formula, symmetry, theory, density [g/cc], mean nearest-neighbour distance [Å], a-axis length [Å], c lattice constant [Å], mean Os-site bond distance (CN = 4) [Å]
Na4OsN2S, No. 123, r²SCAN, 4.386, 2.309, 3.870, 8.652, 1.935